Formula; Case; Theory; Remark; Result
am-InGaZnO₄; O atom (neighbours Ga at 1.83 Å (which has 4 O), Zn at 1.98 Å (4 O), Zn at 2.10 Å (4 O), In at 2.23 Å (6 O)), defect-free, melt-quenched sample 8, broadened by 1 eV, energy scale aligned to the experimental peak of ZnO; LAK with a full core hole on r2SCAN geometries; "such values missed their lab check; a learned potential made the glass"; "O K-edge absorption threshold (taken at a cross-section of 0.25 Mb) 532.10 eV; normalized first moment of the O K-edge XAS spectrum over 528–548 eV 538.71 eV; 1st peak energy in O K-XANES (of 3 peaks) 533.9 eV; energy of the 2nd of 3 peaks in the O K-edge XANES 537.8 eV; energy of the 3rd of 3 absorption maxima at the oxygen K edge 543.7 eV"
α-cristobalite SiO2(101) with 4.9 Si-H per nm²; recoil ejection of H from the surface, PKA: outermost H with 1 H–Si bond to the surface, E_PKA = 4.518 eV, direction: outward normal, cell: 1.63 nm², temperature: 0 K, one trajectory; r2SCAN molecular dynamics; -; "peak restoring force on H 3.45 eV/Å; H rise at F_max 0.62 Å; exit angle relative to the surface normal as the hydrogen breaks free 27 °; E_kin,∥(H) on clearing the surface 0.05 eV; kinetic energy in the slab upon escape of the hydrogen atom 0.03 eV; Δr_max of the slab atoms as the ejected H comes clear 0.07 Å"